Compound & Space group & System & Functional & Remark & Decrease in the lattice contribution to the thermal conductivity at room temperature [%] & Additional thermal resistivity at room temperature [m K/kW] \\
\hline
4H-SiC & P6$_{3}$mc & point defect $\mathrm{Nb_{Si}}$, 4H, Si(k) site, charge state -1, 2 unpaired electrons, free-carrier scattering neglected, defect concentration 1 × 10²⁰ cm⁻³, directionally averaged & HSE06 (partly with r²SCAN force constants) + T-matrix and Boltzmann transport & the same calculation in r2SCAN missed its lab check on dopants that give free carriers; the defect's scattering is probably a little low; leaves out scattering by the defect's spin or reorientation; rough, as its electronic state depends on the k-points & 64 & 3.8 \\